First-principles data

Compound  Case  Theory  Remark  ZPE correction to the energy of the reactant complex (relative to the isolated molecule and pristine glass) [eV]  Zero-point energy correction to the reaction energy (relative to the free gas and the empty glass) [eV]
Al2SiO5 glass  reaction Al-O + NH3 → Al-NH2 + H-O of one molecule with one Al-O bond, one typical site with d(Al–O) = 1.8 Å, CN(attacked Al) = 4 O, CN(leaving O) = 1 Si + 2 Al, angles at O = 92° and 138° to this bond  r2SCAN+rVV10  a learned potential made the glass; other bonds change too  0.15  0.13